Within GGA-PBEsol, KSc$_{4}$Te$_{8}$Tl in R3m is found to have a crystallographic density D$_{x}$ of 5.10 g/cc, a formation energy ΔE$_{cp}$ relative to the most competing phases of 50 meV/atom and a total density of states (TDOS) at E$_{F}$ of 0.22 per eV per atom. Within r²SCAN, rock-salt LaO in Fm-3m is found to have a magnetic moment of 0.0 μB/atom.